DFT results

(Sr, Ge)-codoped w-GaN with Sr on 4.17% and Ge on 4.17% of cation sites, fully relaxed Ga44Sr2Ge2N48 supercell, one special quasi-random structure
functional: HSE06
remark: not checked against measurements
open-circuit LA velocity along c, vL^D: 7.86 km/s

(Sr, Zr)-codoped w-GaN with Sr on 8.33% and Zr on 8.33% of cation sites, fully relaxed Ga40Sr4Zr4N48 supercell, one special quasi-random structure
functional: r²SCAN
remark: not checked against measurements
open-circuit LA velocity along c, vL^D: 7.13 km/s

Sc-substituted wurtzite Zn0.67Mg0.33O (cation-site fraction 8.33%) with compensating cation vacancies (cation-site fraction 4.17%), fully relaxed Zn26Mg16Sc4O48 supercell, one special quasi-random structure
functional: r²SCAN+rVV10
remark: not checked against measurements
open-circuit LA velocity along c, vL^D: 5.84 km/s